Computed values

| compound | theory | remark | result | lab value |
|---|---|---|---|---|
| TiCr2–GaAs(110) interface | r2SCAN with HSE06 band edges | this method failed its lab check | electron barrier 0.41 eV; hole barrier 0.82 eV | - |
| Cu(111) on SiO2(0001) (quartz structure) | r2SCAN+rVV10 | this method failed a lab check: a work of adhesion's change between two substrates | work of separation 0.32 J/m²; work of adhesion (at most twice the metal's surface energy) 0.32 J/m²; contact angle 146 degrees | Cu on SiO2: work of adhesion = 0.474 J/m² (1423 K, liquid metal, no Ti added, contact angle) |